Computed values

r2SCAN gives magnesium titanium tin carbide (MgTi4SnC2) (space group P-6m2) (remark: metallic, and in good metals electrons carry most of the heat) an electronic thermal conductivity by Wiedemann Franz at 300 K of 41 W/(m K), a bulk over shear modulus of 1.60, a longitudinal sound speed of 6.72 km/s, a transverse sound speed of 3.92 km/s, a mean sound speed of 4.35 km/s, a Debye temperature of 523 K and a minimum lattice thermal conductivity of 1.3 W/(m K). r2SCAN gives yttrium magnesium platinum silicide (YMgPt2Si2) (space group P-3m1) (remark: metallic, and in good metals electrons carry most of the heat) an electronic thermal conductivity by Wiedemann Franz at 300 K of 35 W/(m K), a bulk over shear modulus of 2.30, a longitudinal sound speed of 4.88 km/s, a transverse sound speed of 2.56 km/s, a mean sound speed of 2.87 km/s, a Debye temperature of 329 K and a minimum lattice thermal conductivity of 0.83 W/(m K). r2SCAN predicts that Hf3ZrC2S2 (space group P3m1) (remark: metallic, and in good metals electrons carry most of the heat) has an electronic thermal conductivity by Wiedemann Franz at 300 K of 48 W/(m K), a bulk over shear modulus of 1.40, a longitudinal sound speed of 5.98 km/s, a transverse sound speed of 3.62 km/s, a mean sound speed of 4.00 km/s, a Debye temperature of 482 K and a minimum lattice thermal conductivity of 1.2 W/(m K). r2SCAN predicts that the Ta-Mo compound Ta2Mo (space group P4/mmm) (remark: metallic, and in good metals electrons carry most of the heat) has an electronic thermal conductivity by Wiedemann Franz at 300 K of 60 W/(m K), a bulk over shear modulus of 3.48, a longitudinal sound speed of 4.57 km/s, a transverse sound speed of 2.09 km/s, a mean sound speed of 2.35 km/s, a Debye temperature of 271 K and a minimum lattice thermal conductivity of 0.73 W/(m K). r2SCAN predicts that ordered Hf0.5Zr0.5Ru (space group Fm-3m) (remark: metallic, and in good metals electrons carry most of the heat) has an electronic thermal conductivity by Wiedemann Franz at 300 K of 110 W/(m K), a bulk over shear modulus of 2.03, a longitudinal sound speed of 5.39 km/s, a transverse sound speed of 2.94 km/s, a mean sound speed of 3.28 km/s, a Debye temperature of 379 K and a minimum lattice thermal conductivity of 0.95 W/(m K). r2SCAN predicts that the La-Cu-Al compound LaCu2Al3 (space group P6/mmm) (remark: metallic, and in good metals electrons carry most of the heat) has an electronic thermal conductivity by Wiedemann Franz at 300 K of 45 W/(m K), a bulk over shear modulus of 1.52, a longitudinal sound speed of 5.83 km/s, a transverse sound speed of 3.45 km/s, a mean sound speed of 3.82 km/s, a Debye temperature of 438 K and a minimum lattice thermal conductivity of 1.0 W/(m K). r2SCAN gives the V-Au compound VAu2 (space group Immm) (remark: metallic, and in good metals electrons carry most of the heat) an electronic thermal conductivity by Wiedemann Franz at 300 K (PBEsol) of 18 W/(m K), a bulk over shear modulus of 3.30, a longitudinal sound speed of 3.67 km/s, a transverse sound speed of 1.71 km/s, a mean sound speed of 1.92 km/s, a Debye temperature of 224 K and a minimum lattice thermal conductivity of 0.60 W/(m K). r2SCAN gives zirconium copper arsenide (Zr2CuAs4) (space group P-4m2) (remark: metallic, and in good metals electrons carry most of the heat) an electronic thermal conductivity by Wiedemann Franz at 300 K of 40 W/(m K), a bulk over shear modulus of 1.92, a longitudinal sound speed of 5.26 km/s, a transverse sound speed of 2.92 km/s, a mean sound speed of 3.25 km/s, a Debye temperature of 365 K and a minimum lattice thermal conductivity of 0.88 W/(m K).